Computed values

Calculations on hexagonal TaCu5 in P-62m with DFT (PBEsol) yield a density of states within about 0.2 eV of the Fermi level of 0.428 states/eV per atom and an energy relative to the P4/mmm structure of 25.08 meV/atom.
With DFT (r2SCAN), we obtain for TiRhCoTl in F-43m a density of states within about 0.2 eV of the Fermi level of 0.403 states/eV per atom, a mean Fermi velocity of 4.225 10⁵ m/s, a spin polarisation near the Fermi level of 57.11 %, a shear modulus (Hill average) of 53.42 GPa, a Young's modulus (Hill average) of 144.4 GPa and an elastic constant C11 of 206.7 GPa.
Calculations on monoclinic LiRhSi2 in P2_1/m (on the lattice of MgRhSi2) with HSEsol yield a density of states within about 0.2 eV of the Fermi level of 0.254 states/eV per atom.
Calculations on orthorhombic HfTaW2Si4 in Pmmm with AM05 yield a density of states within about 0.2 eV of the Fermi level of 0.543 states/eV per atom.
Calculations on tetragonal Pb3NiN2O in P4/mmm with SOGGA yield a density of states within about 0.2 eV of the Fermi level of 0.609 states/eV per atom, a spin polarisation near the Fermi level of -8.74 % and a largest spin moment on one atom of 0.142 μB.
Calculations on tetragonal RhNiCu3Al5 in P4mm (+2% biaxial strain in the (100) plane) with HSEsol yield a density of states within about 0.2 eV of the Fermi level of 0.205 states/eV per atom, an energy relative to the unstrained cell of 3.376 meV/atom and a mean in-plane stress, positive in tension of 2.741 GPa.
With DFT (r2SCAN), we obtain for trigonal Hf2NbS3Te3 in P3m1 (-3% biaxial strain in the (0001) plane) a density of states within about 0.2 eV of the Fermi level of 0.465 states/eV per atom.
Calculations on TaMn2B4 in Immm with DFT (r2SCAN) yield a density of states within about 0.2 eV of the Fermi level of 0.252 states/eV per atom, a spin polarisation near the Fermi level of -31.12 % and a largest spin moment on one atom of 2.314 μB.